{"formula": "Al2PAs", "sg": "R3m", "xc": "GFN1-xTB (tight binding)", "lowest zone-center optical phonon frequency (negative if imaginary) [cm^-1]": 66.86}
{"formula": "NbIrCo2", "sg": "P4/mmm", "xc": "LDA", "lowest zone-center optical phonon frequency (negative if imaginary) [cm^-1]": 150.7}
{"formula": "Sn2BiTaO6", "sg": "P4/mmm", "xc": "GGA-PBEsol", "lowest zone-center optical phonon frequency (negative if imaginary) [cm^-1]": -223.6}
{"formula": "SiGe", "sg": "Pmm2", "case": "+0.8% biaxial strain parallel to (001)", "xc": "PET-OMat-S (machine-learned potential)", "lowest zone-center optical phonon frequency (negative if imaginary) [cm^-1]": 97.96}
{"formula": "RuTiS4", "sg": "Cmmm", "xc": "PET-OMat-S (machine-learned potential)", "lowest zone-center optical phonon frequency (negative if imaginary) [cm^-1]": 27.89}
{"formula": "antimony trisulfide", "sg": "R-3m", "xc": "PET-MAD-S 1.6+D3(BJ) (machine-learned potential)", "lowest zone-center optical phonon frequency (negative if imaginary) [cm^-1]": 51.23}
{"formula": "Ca2SnPCl3", "sg": "P4/mmm", "xc": "PET-OMat-S (machine-learned potential)", "lowest zone-center optical phonon frequency (negative if imaginary) [cm^-1]": -37.33}
{"formula": "MgS3", "sg": "P-42_1m", "xc": "GGA-PBEsol", "lowest zone-center optical phonon frequency (negative if imaginary) [cm^-1]": 69.06, "mean high-frequency relative permittivity": 6.519, "n∞ (orientational average)": 2.553}